compound, symmetry, system, method, remark, result
diamond cubic Si, Fd-3m, "Mg on Si's site, net spin 2 μB at charge 0 and 1 μB at charge -1", HISS, "the spin is unsure; the carrier changes its orbital on the way; such barriers missed their lab check, and real ones can be far lower", "Marcus activation energy for electron capture by the defect in charge state 0 0.58 eV; Marcus-theory energy barrier to hole capture, initial charge -1 0.31 eV"
gaseous Ru(MeCp)H⁻, -, anion of: hydrido(methylcyclopentadienyl)ruthenium, ωB97M-V//ωB97X-D3(BJ), a ground state's spin is unsure, ground-state 2S + 1 value 2
β-Si3N4, P63/m, "C on Si's site next to Ge on Si's site, charge -2, atom: C with 3 N at 1.48 to 1.51 Å and 1 Si at 1.94 Å, part of the defect", HSE06 ΔSCF on r2SCAN geometries, such values missed their lab check, C 1s BE shift referenced to the carbon-on-silicon defect with charge 0 -4.78 eV
the reaction Al(CH3)Cl* → Al(CH3)* + Cl* on Al/Ir-terminated IrAl(110), -, -, rev-vdW-DF2, this method puts whole depositions too far uphill, ΔE_rxn (species adsorbed separately) 0.10 eV
exit-channel complex of the gas-phase Nb(CH3)3Cl2 + AlCl3 → Nb(CH3)2Cl3 + Al(CH3)Cl2 ligand exchange, -, multiplicity = 1, ωB97M-V//ωB97X-D3(BJ), not checked against measurements, relative enthalpy ΔH at 298 K (isolated reactants taken as zero) -63.3 kJ mol⁻¹
a-InGaZnO4 (cooling rate 270 K/ps), -, "In atom (with a share of the trapped electrons; neighbours O at 2.05, 2.12, 2.17 and 2.18 Å; nearest metal In at 3.05 Å; 4.28 Å from the defect) at interstitial H (charge -1; as a hydroxyl; nearest metals Zn at 2.3 Å, In at 2.5 Å, In at 2.6 Å, In at 2.7 Å and In at 2.9 Å)", r2SCAN, "not checked against measurements; a learned potential made the glass; metals trap two of the electrons, and in HSE06 such forms are almost never as stable as charge +1; without the cell's charged background, about 0.2 eV higher per unit of positive charge; with the core hole its sign may differ", "In 1s XPS binding energy shift (initial-state approximation) referenced to the mean of all In sites in the defect-free film 0.11 eV; In 1s binding energy shift without final-state effects, relative to the same atom in the absence of the defect 0.31 eV"
amorphous In-Ga-O with In:Ga = 1:2, -, "In atom (neighbours O at 2.08, 2.10, 2.11, 2.14 and 2.25 Å; nearest metal Ga at 2.98 Å; 4.78 Å from the defect) at an O vacancy holding two H (charge +1; as H2; the missing O was bonded to 4 Ga; nearest metals Ga at 1.9 Å, Ga at 2.2 Å, Ga at 2.3 Å, Ga at 2.3 Å and Ga at 3.3 Å)", r2SCAN, not checked against measurements; a learned potential made the glass; this method's Ga and In couplings were 30 to 70% too small in two measured radicals; the isotropic part lacks core polarization; this form is never the stable one in HSE06, isotropic hyperfine constant A_iso of ¹¹⁵In 110 MHz; smallest-magnitude principal value of the ¹¹⁵In hyperfine tensor 107 MHz; second-strongest principal hyperfine coupling to the indium-115 nucleus 107 MHz; principal value of A(¹¹⁵In) with the largest magnitude 115 MHz
α-quartz SiO2, -, "carbon-copper pair (C_Si–Cu_i), charge +1, C2 symmetry, local vibrational mode: the 2nd highest of 4, in a phonon gap", HSE06 at r2SCAN's lattice, "its lab check passed, but had no case like this; the structure may be metastable in r2SCAN", harmonic frequency ω 1029 1/cm
"Pca2₁ ZrO2 with 3.12% Zn on cation sites, compensated by vacancies on 1.56% of O sites", -, "(111) thin film under -2% epitaxial strain, equal biaxial, one Zr31ZnO63 SQS supercell, single-domain, Cartesian 1 along the longest lattice vector of the polar cell, 3 along +P with fluorite as the zero of polarization", PBEsol, not checked against measurements, stiffness coefficient C11 382 GPa; stiffness coefficient C22 368 GPa; stiffness coefficient C33 354 GPa; stiffness coefficient C23 127 GPa; stiffness coefficient C13 126 GPa; stiffness coefficient C12 160 GPa
gas-phase insertion Si(CH3)3(N(CH3)2) + SiF2 → CH3N(CH3)Si(CH3)2SiF2CH3, -, -, ωB97M-V//ωB97X-D3(BJ), -, enthalpy of reaction at 298 K -117.0 kJ mol⁻¹; ΔG of reaction at 100 °C and 1 bar -54.6 kJ mol⁻¹; ΔG of reaction at 200 °C and 1 bar -37.1 kJ mol⁻¹; ΔG of reaction at 300 °C and 1 bar -19.6 kJ mol⁻¹; ΔG of reaction at 400 °C and 1 bar -2.3 kJ mol⁻¹
C54 TiSi2(001) with one surface Ti vacancy per cell, -, "157 Å² surface cell, with a the shortest axis and c the longest", r2SCAN, not checked against measurements; the bare face reconstructs in this cell, k∥-conserving fraction of electron reflection 0.38; interband reflection probability of electrons 0.46
monoclinic (P21/c) HfO2 with Lu on 3.12% of the cation sites and Ta on 3.12% of the cation sites, -, "stress-free, one quasi-random Hf30LuTaO64 cell", r2SCAN+rVV10, not checked against measurements, energy relative to the polar orthorhombic Pca2_1 phase -42.4 meV per formula unit
otherwise H-passivated (110) surface of Ge, -, "band of the Si-H stretch of SiH2 bonded to Ge and Si (2 modes per cell) at the reacting site after the step Si2H6(g) → Si2H5* + H* (at two bonded surface atoms (bare Ge and bare Ge)), 1.4 nm² per periodic cell", rev-vdW-DF2, not checked against measurements; the product may have lower forms, IR intensity per cell from the dynamic dipole normal to the surface 8.6 km/mol
O-doped wurtzite AlN with O on 12.5% of anion sites and charge-compensating vacancies on 4.17% of cation sites, -, "zero stress, Al46N42O6 supercell, homogeneous polarization switching via the layered hexagonal phase", r2SCAN+rVV10, -, spontaneous polarization P_s (half the switched charge along c) 127.1 μC/cm2; mean anion shift relative to the cation sublattice 1.158 Å; effective charge of an anion over its travel -2.83 e
a single Cu adatom on W(110) with Ge in a quarter of its top layer, -, -, RPBE, the same calculation in r2SCAN+rVV10 missed its lab check on metal adatoms; the added element's arrangement is assumed, "adatom adsorption energy E_ads (gas-phase atom as zero, negative if bound) -2.832 eV"
monoclinic HfO2(001) sandwiched between Ti3AlC(001) electrodes, -, O atom (bonded to 3 Hf at 2.06 to 2.11 Å; 4.9 Å into the monoclinic HfO2(001) from the electrode's outer plane) in a stack, r2SCAN ΔSCF, atoms' shifts narrowly missed their lab check; one small model of the interface; the stack's own moments are left out; the shift's zero is unsure by a few tenths of an eV, ΔBE(O 1s) vs. the mean in monoclinic HfO2(001) at 3–5.5 Å from the metal 0.01 eV
a regular Si-O bond near the interface of SiO2 on Si0.75Ge0.25(001) strained to Si, -, "0.6 Å into the Si0.75Ge0.25 from interface 1, total charge 0, reaction: Si-O + H2 → Si-H + H-O", r2SCAN+rVV10, one path at one site in one model; not checked against measurements, apparent activation energy relative to the separated neutral site and gas-phase H2 2.47 eV; E_FS relative to neutral site + H2(g) 1.87 eV
C, "Fd-3m, no. 227", "substitutional gallium atom (Ga_C), [defect] = 1×10²⁰ cm⁻³, q = -1, ignoring scattering from mobile carriers", PBEsol (partly with r2SCAN force constants) + T-matrix and Boltzmann transport, the same calculation in r2SCAN missed its lab check on dopants that give free carriers, "κ_L (300 K, defect mass perturbation only) 619 W/m-K; lattice thermal conductivity κ_L at 300 K including only the force-constant perturbation of the defect 1100 W/m-K"
reaction Sc(CH3NC(CH3)NCH2)(Me-amd)2* → Sc(Me-amd)2* + CH3NC(CH3)NCH2* on Sc/Si-terminated ScSi(010) (axes c < a < b), -, "Me-amd: N,N'-dimethylacetamidinate", harmonic transition-state theory on optB88-vdW//rev-vdW-DF2, the same calculation in rev-vdW-DF2 missed its lab check on barriers; the program warned about an electronic state, log10 k_fwd (s⁻¹) at 200 °C 4.8; log10 k_fwd (s⁻¹) at 300 °C 6.0; log10 k_fwd (s⁻¹) at 400 °C 6.8; log10 of the reverse reaction rate per site in s⁻¹ at unit coverages and 300 °C 2.7
gas-phase dissociative electron attachment e⁻ + ZnMe2(NH3) → ZnMe(NH3) + CH3⁻, -, -, r2SCAN-D4//ωB97X-D3(BJ), not checked against measurements, thermodynamic threshold energy at 0 K 3.08 eV
(111) slab in vacuum with 2 cation layers cut from bulk rhombohedral HfO2 (space group R3), -, "5.1 × 5.1 × 5.1 Å cell setting, bare surfaces identified by the as-cleaved polarization direction", HSE06 on r2SCAN+rVV10 geometries, "not checked against measurements; the film left that phase as it relaxed, and what it became depends on the search; the k-mesh can miss a band edge", ionization energy I at the face with positive polarization charge 7.92 eV; E_vac − E_VBM at the negative polar surface 7.92 eV; EA (positive polar face) 1.72 eV; electron affinity (negative polarization face) 1.72 eV; computed band gap E_g (counting any surface states) 6.2 eV
HfSi, "Pnma, no. 62", silicon-site vacancy (V_Si), PBEsol, the same calculation in r2SCAN missed its lab check on diffusion in compounds, effective E_f of the defect in stoichiometric material at 300 °C 2.34 eV
clean (0001) facet of Ru, -, "reaction Hf(OtBu)4 → Hf(OtBu)3* + OtBu* (Hf(OtBu)4 = tetrakis(tert-butoxo)hafnium) at a full inhibitor layer of acetylacetone (enol) (bound by Hacac → C5H7O2* + ½ H2; 2.5 per nm²), 1.57 nm² surface unit cell, gas-phase pressure of 10 Pa", transition-state theory on rev-vdW-DF2//r2SCAN+rVV10, "not checked against measurements; an unconfirmed saddle; the inhibitors move aside, over an unknown barrier; with estimated vibrations", base-10 logarithm of the unimolecular rate constant from the adsorbed state in s⁻¹ at 250 °C -12.2
gaseous SnH(CF3), -, name: hydrido(trifluoromethyl)tin, ωB97M-V without VV10//ωB97X-D3(BJ), -, molecular dipole moment 3.07 D
amorphous In-Zn-O with In:Zn = 1:3, -, "Zn atom (bonded to 4 O; 3.76 Å from the defect) at an O vacancy holding one H (charge +1; as H on metal; the missing O was bonded to 3 In and 1 Zn; nearest metals Zn at 2.0 Å, In at 2.1 Å, In at 2.2 Å, In at 2.7 Å and Zn at 2.8 Å)", LAK on r2SCAN geometries, such values missed their lab check; a learned potential made the glass, QCC C_Q for Zn-67 9.8 MHz
SiH4 adsorbed on bare ZrN(100), -, "coverage 0.73 per nm², intact", vdW-DF2, -, shortest bond length between an Si atom of the adsorbate and an N atom of the surface 1.77 Å
interstitial hydrogen in amorphous indium zinc oxide (In:Zn = 1:1), -, "162-atom supercell, sample 2", r2SCAN + transition-state theory, "a learned potential made the glass; the activation energy is too high, to judge by measurements", "activation energy of the defect diffusion coefficient, charge +1, 100–400 °C 1.03 eV; log10 of the diffusion prefactor in cm²/s (charge +1, 100 to 400 °C) -2.6"
gas-phase dissociative electron attachment e⁻ + HfEtCl3 → HfEtCl2 + Cl⁻, -, -, ωB97M-V//ωB97X-D3(BJ), not checked against measurements, thermodynamic threshold energy at 0 K 1.87 eV
clean (0001) face of Al2O3 in the alpha phase, -, "C atom (bonded to H, N and C; C-N 1.35 Å, C-C 1.40 Å) of intact adsorbed pyrrole, θ = 0.73 nm⁻²", r2SCAN on r2SCAN+rVV10 geometries, -, "C Bader charge (ground state) 0.33 e; QTAIM charge of C in the presence of the core hole, including the hole's charge -0.74 e; increase in the adsorbate's Bader electron population with the core hole (an overestimate of the charge transfer) 0.12"
TeO2Br + Br⁺ + 2e⁻ channel in the electron ionization of gas-phase TeO2Br2, -, -, ωB97M-V//ωB97X-D3(BJ), not checked against measurements, thermodynamic threshold energy at 0 K 13.33 eV
adsorbed SiF4 on bare Co(0001), -, "molecular adsorption, coverage 1.19 nm⁻²", r2SCAN+rVV10 in VASP, this method missed its lab check, "energy of adsorption, negative when adsorption is favorable -0.32 eV"
"Sc-doped wurtzite AlN with Sc on 16.7% of cation sites, confined to alternate (0001) planes", -, fully relaxed Al40Sc8N48 supercell, HSE06, -, "basal-plane static dielectric constant at fixed strain 8.57; ε_zz (static, z ∥ c) at constant strain 10.41"